Sc₆N (P3̄1m) was studied in DFT-r2SCAN, where its ρ equals 3.17 g/cm3, its cohesive energy per atom equals 4.71 eV atom⁻¹ and its DOS at EF equals 0.295 per eV per atom. TaMoAs (P4/nmm) was studied in r²SCAN+rVV10, where its ρ equals 11.61 g/cm3, its energy above the convex hull of competing phases equals 108 meV atom⁻¹, its cohesive energy per atom equals 6.13 eV atom⁻¹ and its DOS at EF equals 0.34 per eV per atom.